NiCaAs (space group P6_3/mmc)
functional: r²SCAN
heat of formation: -0.91 eV/atom